Simulation summary

TiSO5 (Pnma, no. 62), -0.8% (001) biaxial strain | GGA-PBEsol | longest S–X distance (X = first-shell neighbor) 1.481 Å | lattice strain perpendicular to the (001) planes 0.778 %
ScGaN2 (P-4m2, no. 115) | GGA-PBEsol | harmonic mean of the directional hole effective masses 1.253 m₀
Sr2ZrRuO6 (C2/m) | GGA-PBE | electronic DOS in a window of about ±0.2 eV centered on the Fermi energy 0.273 states/eV per atom | degree of spin polarisation around E_F -98.95 % | maximum local spin moment 1.409 Bohr magnetons
delafossite AgTaN2, +0.5% (11-20) biaxial strain | GGA-PBEsol (remark: doubtful) | electron band mass 0.33 m₀